Relaxed structures from a DFT study of these cases:
- Sn in place of one N atom in the top plane of the TiN(100) surface
- Sn in place of one N atom 4.3 Å below the TiN(100) surface

They can include metastable forms, forms that only their symmetry keeps from distorting, and reference structures, such as a clean host or a free molecule. Many lattices were held, and may come from another functional. Learned potentials proposed many of the starting structures, and made any amorphous part.

A slab (47 N, 1 Sn and 48 Ti atoms), relaxed in rev-vdW-DF2 with the first 32 atoms held:
96
Lattice="8.4645 0 0 0 8.4645 0 0 0 24.1" pbc="T T F"
N 0 0 5.5
Ti 2.116 0 5.5
N 4.232 0 5.5
Ti 6.348 0 5.5
Ti 0 2.116 5.5
N 2.116 2.116 5.5
Ti 4.232 2.116 5.5
N 6.348 2.116 5.5
N 0 4.232 5.5
Ti 2.116 4.232 5.5
N 4.232 4.232 5.5
Ti 6.348 4.232 5.5
Ti 0 6.348 5.5
N 2.116 6.348 5.5
Ti 4.232 6.348 5.5
N 6.348 6.348 5.5
Ti 0 0 7.616
N 2.116 0 7.616
Ti 4.232 0 7.616
N 6.348 0 7.616
N 0 2.116 7.616
Ti 2.116 2.116 7.616
N 4.232 2.116 7.616
Ti 6.348 2.116 7.616
Ti 0 4.232 7.616
N 2.116 4.232 7.616
Ti 4.232 4.232 7.616
N 6.348 4.232 7.616
N 0 6.348 7.616
Ti 2.116 6.348 7.616
N 4.232 6.348 7.616
Ti 6.348 6.348 7.616
N 0 0 9.732
Ti 0 2.116 9.718
N 2.115 2.116 9.737
Ti 4.232 2.116 9.72
N 6.349 2.116 9.737
N 0 4.232 9.732
Ti 2.114 4.234 9.728
N 4.232 4.233 9.737
Ti 6.351 4.234 9.728
Ti 0 6.348 9.747
N 2.116 6.348 9.732
Ti 4.232 6.348 9.718
N 6.348 6.348 9.732
Ti 2.114 8.462 9.728
N 4.232 8.464 9.737
Ti 6.351 8.462 9.728
N 2.117 0.001 11.819
N 6.347 0.001 11.819
N 0 2.116 11.815
N 4.232 2.116 11.802
N 2.117 4.231 11.819
N 6.347 4.231 11.819
N 0 6.348 11.835
N 4.232 6.348 11.815
Ti 0 0.008 11.862
Ti 4.232 0.011 11.86
Ti 2.127 2.116 11.86
Ti 6.337 2.116 11.86
Ti 0 4.225 11.863
Ti 4.232 4.221 11.86
Ti 2.124 6.349 11.863
Ti 6.341 6.348 11.863
Ti 0 2.116 13.904
Ti 4.232 2.116 13.885
Ti 2.079 4.27 13.923
Ti 6.386 4.27 13.923
Ti 0 6.348 13.867
Ti 4.232 6.348 13.904
Ti 2.079 8.427 13.923
Ti 6.386 8.427 13.923
N 0 -0.001 13.996
N 4.232 0.004 13.958
N 2.12 2.116 13.958
N 6.345 2.116 13.958
N 0 4.233 13.996
N 4.232 4.228 13.958
N 2.115 6.349 13.996
N 6.349 6.348 13.996
Ti 4.233 0.038 15.93
Ti 2.154 2.116 15.93
Ti 6.311 2.116 15.93
Ti 4.232 4.195 15.93
Ti 0 0.124 16.015
Ti 0 4.108 16.015
Ti 2.24 6.349 16.015
Ti 6.224 6.348 16.015
N 2.132 0.015 16.072
N 6.333 0.016 16.072
N 0 2.116 16.135
N 4.232 2.116 16.105
N 2.132 4.217 16.072
N 6.333 4.217 16.072
N 4.232 6.348 16.135
Sn 0 6.349 17.768

A slab (47 N, 1 Sn and 48 Ti atoms), relaxed in rev-vdW-DF2 with the first 32 atoms held:
96
Lattice="8.4645 0 0 0 8.4645 0 0 0 24.1" pbc="T T F"
N 0 0 5.5
Ti 2.116 0 5.5
N 4.232 0 5.5
Ti 6.348 0 5.5
Ti 0 2.116 5.5
N 2.116 2.116 5.5
Ti 4.232 2.116 5.5
N 6.348 2.116 5.5
N 0 4.232 5.5
Ti 2.116 4.232 5.5
N 4.232 4.232 5.5
Ti 6.348 4.232 5.5
Ti 0 6.348 5.5
N 2.116 6.348 5.5
Ti 4.232 6.348 5.5
N 6.348 6.348 5.5
Ti 0 0 7.616
N 2.116 0 7.616
Ti 4.232 0 7.616
N 6.348 0 7.616
N 0 2.116 7.616
Ti 2.116 2.116 7.616
N 4.232 2.116 7.616
Ti 6.348 2.116 7.616
Ti 0 4.232 7.616
N 2.116 4.232 7.616
Ti 4.232 4.232 7.616
N 6.348 4.232 7.616
N 0 6.348 7.616
Ti 2.116 6.348 7.616
N 4.232 6.348 7.616
Ti 6.348 6.348 7.616
Ti 2.116 0.001 9.743
N 4.233 -0.001 9.742
Ti 6.35 0.006 9.718
N 8.463 0.002 9.735
N 2.116 2.114 9.733
Ti 4.237 2.114 9.723
N 6.347 2.118 9.734
Ti 8.458 2.115 9.718
N 0.001 4.232 9.742
Ti 2.116 4.23 9.732
Ti 6.351 4.227 9.723
N 2.116 6.349 9.72
Ti 4.235 6.349 9.732
N 6.35 6.348 9.733
Ti 8.463 6.349 9.743
N 4.233 4.232 9.751
N 6.347 0.007 11.814
Ti 2.13 2.13 11.845
N 4.234 2.116 11.821
Ti 6.331 2.134 11.847
N 8.457 2.117 11.814
N 2.121 4.23 11.839
N 6.349 4.23 11.821
N 0.003 6.344 11.836
Ti 2.141 6.324 11.77
N 4.235 6.343 11.839
Ti 6.335 6.335 11.845
N 2.121 8.462 11.836
Ti 0.021 4.247 11.882
Ti 4.215 4.249 11.896
Ti 4.217 8.443 11.882
Ti 0.014 8.45 11.874
Ti 2.092 0.034 13.861
Ti 0.022 2.088 13.904
Ti 4.182 2.098 13.927
N 6.332 2.133 13.946
Ti 6.367 4.282 13.927
Ti 8.431 6.373 13.861
Ti 6.376 8.443 13.904
N 2.107 2.089 14.001
Ti 2.101 4.15 13.962
N 0.002 4.225 13.977
N 4.234 4.231 13.991
Ti 4.315 6.364 13.962
N 6.376 6.358 14.002
N 0.004 8.46 13.992
N 4.239 8.462 13.977
Ti 6.282 2.183 15.913
Ti 4.347 0.015 15.962
N 6.286 0.096 16.038
Ti 8.322 0.142 16.047
N 8.369 2.179 16.038
Ti 8.45 4.117 15.962
Ti 4.266 4.198 15.966
Sn 2.084 6.381 15.976
Ti 2.105 2.065 16.085
N 4.195 2.086 16.142
N 6.379 4.27 16.143
Ti 6.4 6.36 16.085
N 2.119 4.085 16.151
N 4.379 6.346 16.152
N 1.559 0.458 17.31
N 8.006 6.906 17.311
Ti 1.02 7.445 18.212

A slab (47 N, 1 Sn and 48 Ti atoms), relaxed in rev-vdW-DF2 with the first 32 atoms held:
96
Lattice="8.4645 0 0 0 8.4645 0 0 0 24.1" pbc="T T F"
N 0 0 5.5
Ti 2.116 0 5.5
N 4.232 0 5.5
Ti 6.348 0 5.5
Ti 0 2.116 5.5
N 2.116 2.116 5.5
Ti 4.232 2.116 5.5
N 6.348 2.116 5.5
N 0 4.232 5.5
Ti 2.116 4.232 5.5
N 4.232 4.232 5.5
Ti 6.348 4.232 5.5
Ti 0 6.348 5.5
N 2.116 6.348 5.5
Ti 4.232 6.348 5.5
N 6.348 6.348 5.5
Ti 0 0 7.616
N 2.116 0 7.616
Ti 4.232 0 7.616
N 6.348 0 7.616
N 0 2.116 7.616
Ti 2.116 2.116 7.616
N 4.232 2.116 7.616
Ti 6.348 2.116 7.616
Ti 0 4.232 7.616
N 2.116 4.232 7.616
Ti 4.232 4.232 7.616
N 6.348 4.232 7.616
N 0 6.348 7.616
Ti 2.116 6.348 7.616
N 4.232 6.348 7.616
Ti 6.348 6.348 7.616
N -0.001 -0.001 9.742
Ti 2.116 0.001 9.743
N 4.234 0.001 9.735
Ti 6.347 0.006 9.718
N 2.116 2.114 9.733
Ti 4.238 2.114 9.719
N 6.35 2.118 9.734
Ti 8.46 2.114 9.723
Ti 2.117 4.23 9.731
N 4.232 4.231 9.742
Ti 6.346 4.228 9.723
N 2.116 6.349 9.72
Ti 4.233 6.348 9.743
N 6.347 6.348 9.733
Ti 8.462 6.349 9.732
N -0.001 4.232 9.751
N 6.349 0.006 11.815
Ti 2.102 2.129 11.845
N 4.239 2.117 11.815
Ti 6.366 2.134 11.847
N 8.462 2.115 11.821
N 2.111 4.229 11.839
N 6.348 4.23 11.821
Ti 2.091 6.323 11.771
N 4.23 6.343 11.835
Ti 6.361 6.334 11.845
N 8.461 6.343 11.838
N 2.111 8.462 11.836
Ti 0.017 4.249 11.896
Ti 4.211 4.247 11.882
Ti 0.015 8.443 11.882
Ti 4.218 8.45 11.875
Ti 2.141 0.031 13.861
Ti 0.05 2.097 13.927
Ti 4.21 2.087 13.904
N 6.365 2.133 13.946
Ti 6.33 4.282 13.927
Ti 4.263 6.374 13.861
Ti 6.32 8.442 13.904
N 2.126 2.088 14.002
Ti 2.132 4.15 13.962
N 4.23 4.225 13.978
N 8.462 4.23 13.991
N 6.319 6.358 14.002
Ti 8.383 6.364 13.962
N 4.228 8.46 13.992
N 8.457 8.463 13.977
Ti 6.416 2.183 15.913
Ti 8.349 0.015 15.963
Ti 4.374 0.142 16.046
N 6.411 0.095 16.038
N 4.328 2.178 16.038
Ti 4.248 4.116 15.963
Ti 8.43 4.198 15.965
Sn 2.146 6.378 15.981
N 0.038 2.086 16.143
Ti 2.128 2.065 16.084
N 6.318 4.27 16.143
Ti 6.299 6.36 16.085
N 2.114 4.086 16.152
N 8.318 6.346 16.152
N 2.672 0.456 17.308
N 4.688 6.903 17.306
Ti 3.212 7.444 18.211

A slab (47 N, 1 Sn and 48 Ti atoms), relaxed in rev-vdW-DF2 with the first 32 atoms held:
96
Lattice="8.4645 0 0 0 8.4645 0 0 0 24.1" pbc="T T F"
N 0 0 5.5
Ti 2.116 0 5.5
N 4.232 0 5.5
Ti 6.348 0 5.5
Ti 0 2.116 5.5
N 2.116 2.116 5.5
Ti 4.232 2.116 5.5
N 6.348 2.116 5.5
N 0 4.232 5.5
Ti 2.116 4.232 5.5
N 4.232 4.232 5.5
Ti 6.348 4.232 5.5
Ti 0 6.348 5.5
N 2.116 6.348 5.5
Ti 4.232 6.348 5.5
N 6.348 6.348 5.5
Ti 0 0 7.616
N 2.116 0 7.616
Ti 4.232 0 7.616
N 6.348 0 7.616
N 0 2.116 7.616
Ti 2.116 2.116 7.616
N 4.232 2.116 7.616
Ti 6.348 2.116 7.616
Ti 0 4.232 7.616
N 2.116 4.232 7.616
Ti 4.232 4.232 7.616
N 6.348 4.232 7.616
N 0 6.348 7.616
Ti 2.116 6.348 7.616
N 4.232 6.348 7.616
Ti 6.348 6.348 7.616
Ti 4.232 2.116 9.517
Ti 0 2.116 9.715
Ti 2.108 4.24 9.748
Ti 6.356 4.24 9.748
Ti 0 6.348 9.739
Ti 4.232 6.349 9.715
Ti 2.108 8.457 9.748
Ti 6.356 8.457 9.748
N 0 0 9.776
N 2.102 2.116 9.751
N 6.363 2.116 9.751
N 0 4.232 9.776
N 4.232 4.247 9.751
N 2.116 6.349 9.776
N 6.348 6.349 9.776
N 4.232 8.45 9.751
N 0 2.116 11.853
Sn 4.233 2.117 11.91
Ti 0 4.261 11.938
N 2.098 4.25 11.902
N 6.366 4.25 11.902
N 0 6.349 11.88
Ti 2.088 6.348 11.938
N 4.232 6.349 11.853
Ti 6.376 6.348 11.939
Ti 0 8.437 11.939
N 2.098 8.447 11.902
N 6.366 8.447 11.902
Ti 1.868 2.116 11.994
Ti 6.597 2.116 11.994
Ti 4.232 4.481 11.994
Ti 4.232 8.216 11.994
Ti 2.122 0.006 14.03
Ti 6.343 0.006 14.03
Ti 2.122 4.226 14.03
Ti 6.343 4.227 14.03
Ti 0 6.348 14.016
Ti 0 2.116 14.082
N 2.099 2.116 14.119
N 6.366 2.116 14.119
N 0 4.238 14.068
N 4.232 4.25 14.119
N 2.11 6.349 14.068
Ti 4.233 6.349 14.082
N 6.354 6.349 14.068
N 4.232 8.447 14.119
N 0 8.459 14.068
Ti 4.233 2.116 14.338
Ti 2.093 2.116 16.118
Ti 6.372 2.116 16.118
Ti 0 4.257 16.053
Ti 4.232 4.256 16.118
Ti 2.092 6.349 16.053
Ti 6.373 6.349 16.053
Ti 0 8.44 16.053
Ti 4.232 8.441 16.118
N 0 2.116 16.244
N 2.106 4.243 16.238
N 6.359 4.243 16.238
N 0 6.348 16.217
N 4.233 6.348 16.244
N 2.106 8.454 16.238
N 6.359 8.454 16.238
N 4.233 2.116 16.408
